Crystal & Space group & System & measured & Method & Remark & Result \\
\hline
MgTiNb2O8 & C2 & Ge substituting for Nb (8-fold site), 1 in 4 & - & mBJ & - & total magnetization of the cell 1 μ_B; largest atomic spin magnetic moment 0.397 μ_B \\
C$_6$Si$_4$TaTi & P3m1 & P$_\text{Si}$ (site 1 of 4), 1 out of 16 & - & DFT-HSE06 & - & mean density of states in a window of roughly ±0.4 eV centred on E$_F$ 0.119 states/eV per atom \\
CoRu$_5$Sc$_6$ & Immm & - & - & HISS & - & mean density of states in a window of roughly ±0.4 eV centred on E$_F$ 0.461 states/eV per atom \\
β-MoSi2 & P6222 & C substituting for Si, 1 in 18 & - & DFT (LDA) & doubtful: it includes the strain energy of another functional's geometry & substitution energy 3.9 eV \\
Mo$_2$O$_8$Zr & P$\bar{3}$m1 & Cu$_\text{Mo}$, doped with 25% copper & - & rev-vdW-DF2 & doubtful: the moment doesn't fit the electron count, so bands are partly filled on this k-mesh & total magnetization of the cell 3.255 μ_B; largest atomic spin magnetic moment 0.811 μ_B \\
MgTe$_3$Zn$_2$ & P2$_1$ & Cd$_\text{Zn}$ (site 1 of 2), 1 out of 8 & - & DFT-r2SCAN & - & substitution energy 0.0 eV \\
(1 0 1)-oriented NiTi$_2$ surface & I4/mmm & film 14.2 angstroms in thickness & - & r2SCAN+rVV10 & - & work function Φ 3.2 eV \\
β-CuI & P$\bar{3}$m1 & free-standing 2D crystal, 1 layer thick & CuI (F-43m): ionisation energy 5.2 eV & SCAN & - & VBM depth below vacuum 4.9 eV \\
Co$_5$GaMn$_6$ & Cmmm & - & - & DFT-PBEsol & - & formation energy from the elements 0.0 eV atom⁻¹ \\
C$_2$Ge$_5$Si$_7$ & C2 & - & - & GFN1-xTB (tight binding) & - & bulk elastic modulus 106 GPa \\
Te$_2$Zr & P6$_3$mc & free-standing 2D crystal, 2 ML & - & HSE12s & doubtful: the result may have an error that comes from the set-up or the analysis & work function Φ 5.0 eV \\
CdCu$_2$Yb$_5$ & I4/mcm & V$_\text{Cd}^{0}$, vs. pure elements, 32 atoms/cell & - & DFT-HSE06 & doubtful: it includes the strain energy of another functional's geometry & formation energy E$_f$ 1.1 eV \\
CaLiN & P4$_2$/mmc & V$_\text{N}^{0}$, 24-atom host supercell & - & DFT-r2SCAN & - & largest atomic spin magnetic moment 0.026 μ_B \\
BiO$_4$Y & I4$_1$/amd & - & - & DFT-r2SCAN & - & formation energy from the elements -2.1 eV atom⁻¹ \\
Cu$_4$PtSr & P$\bar{6}$m2 & - & - & DFT (LDA) & - & mean density of states in a window of roughly ±0.4 eV centred on E$_F$ 0.287 states/eV per atom \\
orthorhombic GaLaO$_3$ & - & Al$_\text{Ga}$, doped with 25% aluminum & undoped GaLaO3 (orthorhombic perovskite, Pnma): band gap 4.4 eV & DSH & - & computed largest spacing between adjacent energy levels near the Fermi level 6.841 eV; computed HOMO-LUMO energy gap ΔE$_{HL}$ 6.841 eV \\